Calculated properties

Crystal  Symmetry  Theory  Calculated min. direct gap [eV]
barium hexafluorostannate (BaSnF₆)  R3̄  DFT-PBE  4.99